Computed values

A 2D slab of α-tin(II) oxide (4-layer-thick film) was studied in PBE+D3, where its energy of cleavage equals 0.4 J m-2.

Within GGA-PBE, Ge₄NbTi (space group F222, no. 22) is found to have a mean atomic volume of 16 A^3/atom.

A sheet of NbMoS3Se (space group Cm) (2 layers) was studied in PBE+D3(BJ), where its energy of cleavage equals 0.6 J m-2.

Within PBE+D3(BJ), the point defect Cl_S (site 1 of 4) in S₈W₃Zr (space group P6̄m2, no. 187) (substitution level 1/24) is found to have a substitution energy of 1.4 eV.

a CoRu(001) slab (space group Cmcm, no. 63) (t_film = 5.9 Å) was studied in MACE-MPA-0 (machine-learned potential), where its surface energy equals 2.5 J m-2.

A neutral O vacancy (next to 3 Al) in In2ScAlO6 (space group P-6m2) (40-atom cell, from the pure elements) was studied in MACE-MPA-0+D3(BJ) (machine-learned potential), where its formation energy E_f equals 6.0 eV.

Within DFT-LDA, stishovite (silicon(IV) oxide) (space group P4₂/mnm, no. 136) is found to have a lattice parameter along the a axis of 4.163 angstrom, a lattice parameter c of 2.673 angstrom, a density of 4.308 g/cm3, a nearest-neighbor distance averaged over all atoms of 1.760 angstrom and a min. internuclear distance of 1.760 angstrom. In the lab, it shows a = 4.178 Å (stishovite, 296 K, X-ray diffraction) and a density of 4.3 g/cm³ (stishovite, approximate).

ordered InAs₀.₇₅P₀.₂₅ (space group P4̄2m, no. 111) (ε_biaxial = +1.6%, strain plane (001)) was studied in r2SCAN+D4, where its computed energy gap between occupied and unoccupied states equals 0.000 eV.

Cu substituting for Cd (site 2 of 2) in Cd2MgZnTe4 (space group I-4) (1 in 8) was studied in GGA-PBE, where its substitution energy equals 1.4 eV.

hexagonal tungsten monocarbide (space group P6̄m2, no. 187) (ε_biaxial = +0.5%, strain plane (0001)) was studied in GGA-PBE, where its density of states within about 0.4 eV of the Fermi energy equals 0.157 states/eV per atom.

an O₅TiW(100) slab (space group Pmn2₁, no. 31) (t_film = 5.7 Å) was studied in WC (remark: doubtful: it includes the strain energy of another functional's geometry), where its surface energy equals 0.7 J m-2.

Within r2SCAN+D3(BJ), a neutral I vacancy in Y2GeI2 (space group R-3m) (35-atom cell, from the pure elements) (remark: doubtful: it includes the strain energy of another functional's geometry) is found to have a formation energy E_f of 3.5 eV.

Within PET-OMat-S (machine-learned potential), GeMg₆SiSn (space group Imm2, no. 44) is found to have an E_form of -0.2 eV per atom.

a Ga₂GeO₇Si(010) slab (space group Cm, no. 8) (t_film = 12.4 Å) was studied in GGA-PBEsol, where its computed Eg equals 2.7 eV.

A 2D slab of ordered Zr₀.₅Ti₀.₅Se₂ (space group P2/m, no. 10) (1L) was studied in DFT-LDA (remark: doubtful: it includes the strain energy of another functional's geometry), where its E_form equals -1.2 eV per atom.

C₃Ta₂Zr (space group Immm, no. 71) was studied in GGA-PBE, where its mean atomic volume equals 12 A^3/atom.

Within GGA-PBEsol, GeO₂ (germanium(IV) oxide) (space group P6₄22, no. 181) is found to have an E_form of -1.6 eV per atom. In experiments on GeO2 (quartz type, P3121), the formation enthalpy is -131.7 kcal/mol.

The neutral point defect V_Si (site 2 of 3) in ordered Si₂.₅Ge₁.₅C (space group C2, no. 5) (30-site supercell, all Δμ = 0 relative to the elemental phases) was studied in GGA-PBE, where its formation energy E_f equals 1.9 eV.

Within WC, the neutral point defect V_C in CNTi₂ (space group R3̄m, no. 166) (28 atoms/cell) is found to have a density of states within about 0.4 eV of the Fermi energy of 0.325 states/eV per atom.

The neutral point defect V_Zn (site 2 of 2) in 4H-zinc monosulfide (32 atoms/cell) was studied in GGA-PBEsol, where its mean radial displacement of the defect's first coordination shell (positive outward) equals -0.065 angstrom and its greatest distance moved by any host atom equals 0.114 angstrom.

In4Al3GaN8 (space group Pm) was studied in DFT-LDA, where its harmonic mean of the directional hole effective masses equals 0.470 mₑ and its energy of mixing ΔE_mix (reference states: InGaN₂ and InAlN₂, both in space group Pm) equals -3.433 meV per atom.

Within GGA-PBE, Na2ZnSnO4 (space group C2/m) is found to have a mean atomic volume of 12 A^3/atom.

Within GGA-PBEsol, the neutral point defect V_O (next to 2 Ge) in Cs₂Ge₃O₉Ti (space group P6₃/m, no. 176) (30-site supercell, all Δμ = 0 relative to the elemental phases) (remark: doubtful: it includes the strain energy of another functional's geometry) is found to have a formation energy E_f of 3.6 eV.

a tetragonal iron hemiboride(101) slab (t_film = 4.8 Å) was studied in GGA-PBEsol, where its work function equals 4.5 eV. Experimentally, Fe2B (I4/mcm) has a work function of 3.3 eV.

CSWZr (space group P6̄m2, no. 187) was studied in GGA-PBEsol, where its lattice parameter along the a axis equals 3.299 angstrom and its lattice parameter c equals 11.65 angstrom.

a Cu₃Ni₂(110) slab (space group I4/mmm, no. 139) (t_film = 3.5 Å) was studied in GGA-PBEsol, where its density of states within about 0.2 eV of the Fermi energy equals 1.219 states/eV per atom, its spin polarisation near the Fermi level equals -65.20 % and its largest atomic spin magnetic moment equals 0.456 μ_B.

Within RPBE, a BInP₂(112̄0) slab (space group R3m, no. 160) (t_film = 5.5 Å) (remark: doubtful: it includes the strain energy of another functional's geometry) is found to have a surface energy of -0.1 J m-2.

Within HSE06@PBE, AgReO₄ (silver(I) perrhenate) (space group I4₁/a, no. 88) is found to have a computed largest energy gap near the Fermi level of 3.786 eV and a computed energy gap between occupied and unoccupied states of 3.786 eV.

The point defect Ti_Lu in Al₈CoLu₂ (space group Cmmm, no. 65) (substitution level 1/6) was studied in GGA-PBEsol, where its substitution energy equals 0.3 eV.

The point defect Sn_Al (next to 8 Al, 3 Nb and 1 Ta) in ordered Ta₀.₅Nb₀.₅Al₃ (space group C2/m, no. 12) (substitution level 1/18) was studied in GGA-PBEsol, where its substitution energy equals 1.0 eV.

Within GGA-PBE, the (110) surface of TiVSi4 (space group F222) (8.1 Å film) is found to have a density of states within about 0.2 eV of the Fermi energy of 0.672 states/eV per atom.

The neutral point defect V_Zr in AgZr (space group R3̄m, no. 166) (32-atom host supercell, Zr-rich regime) was studied in GGA-PBEsol, where its formation energy E_f equals 1.7 eV.